DFT results

optB88-vdW predicts that GaAl6As6Bi in R3m has an electronic DOS in a window of about ±0.4 eV centered on the Fermi energy of 0.037 states/eV per atom.

WC predicts that SrRuO<sub>3</sub> in Pnma, orthorhombic has an electronic DOS in a window of about ±0.4 eV centered on the Fermi energy of 0.846 states/eV per atom.

DFT (r2SCAN) predicts that ReMoO<sub>6</sub> in P4/nmm, tetragonal has an electronic DOS in a window of about ±0.4 eV centered on the Fermi energy of 0.173 states/eV per atom and a highest zone-center phonon frequency of the computed cell of 1015 cm^-1.

DFT (PBEsol) predicts that Hf<sub>6</sub>ZrTaN<sub>8</sub> in Fmm2, orthorhombic (+3% biaxial (100) strain at constant perpendicular cell length) has an electronic DOS in a window of about ±0.4 eV centered on the Fermi energy of 0.298 states/eV per atom and an avg. in-plane stress (+ = tension) of 18.51 GPa.

DFT (PBEsol) predicts that HfTiVN<sub>3</sub> in P-3m1, trigonal (ordering with P-3m1 symmetry, 0% of pairs unlike) has an electronic DOS in a window of about ±0.4 eV centered on the Fermi energy of 0.521 states/eV per atom and an energy relative to the P3m1 ordering of 5.688 meV atom⁻¹.

DFT (r2SCAN) predicts that HfZrMo4N6 in C2/m has an electronic DOS in a window of about ±0.4 eV centered on the Fermi energy of 0.449 states/eV per atom.

DFT (PBE) gives W<sub>2</sub>Re<sub>2</sub>S<sub>3</sub>Te<sub>5</sub> in Pm, monoclinic an electronic DOS in a window of about ±0.4 eV centered on the Fermi energy of 0.381 states/eV per atom.

DFT (PBE) gives Nb<sub>4</sub>Co<sub>7</sub>Cu in P2/m, monoclinic (uniaxially strained by +1.5% along [001], zero transverse strain) an electronic DOS in a window of about ±0.4 eV centered on the Fermi energy of 1.554 states/eV per atom, an E<sub>strain</sub> of 2.937 meV atom⁻¹ and a uniaxial stress σ (positive in tension) of 4.809 GPa.

r2SCAN+rVV10 predicts that Ni8GeSi3 in Imm2 has an electronic DOS in a window of about ±0.4 eV centered on the Fermi energy of 0.487 states/eV per atom.

DFT (LDA) predicts that Sr3CuFe2O6 in P4/mmm has an electronic DOS in a window of about ±0.4 eV centered on the Fermi energy of 0.422 states/eV per atom, a spin polarization ratio near the Fermi energy of -55.77 % and a largest single-site spin moment (m<sub>max</sub>) of 2.141 Bohr magnetons.

WC gives Ti<sub>3</sub>W<sub>3</sub>C<sub>5</sub> in Cm, monoclinic ((001) in-plane biaxial strain of +2.4%) an electronic DOS in a window of about ±0.4 eV centered on the Fermi energy of 0.373 states/eV per atom.

AM05 gives ordered NiGe<sub>0.125</sub>Si<sub>0.875</sub> in Cm, monoclinic ((001) in-plane biaxial strain of +1.6%) an electronic DOS in a window of about ±0.4 eV centered on the Fermi energy of 0.316 states/eV per atom.